First-principles data

## α-aluminum(III) oxide, N atom occupying an O lattice site next to a vacant O site (N_O–Va_O), charge +1, C1 symmetry
RPBE at r2SCAN's lattice results
⟨d(N–Al)⟩ over 3 Al neighbors of the defect N: 1.857 Å